DFT results

At the the Bethe-Salpeter equation (on r2SCAN's bands) level, Rb2O2·2H2O in #71 shows a lowest singlet exciton binding energy from the Bethe–Salpeter equation of 2.704 eV, an energy offset ΔE of the lowest optically bright exciton from the lowest singlet state of 391 meV, a total oscillator strength of the lowest bright exciton of 0.43 per nm³, a polarization-maximized oscillator strength of the lowest bright excitonic transition of 1.3 per nm³ and a lowest-exciton singlet-triplet energy gap ΔEST of 1071.9 meV.
According to the Bethe-Salpeter equation (on r2SCAN's bands), Cs2KSbCl6 in #225 has a lowest singlet exciton binding energy from the Bethe–Salpeter equation of 1.047 eV, an energy offset ΔE of the lowest optically bright exciton from the lowest singlet state of 0.000 meV, a total oscillator strength of the lowest bright exciton of 2.69 per nm³, a polarization-maximized oscillator strength of the lowest bright excitonic transition of 2.7 per nm³ and an E(S1) − E(T1) of 1071.3 meV.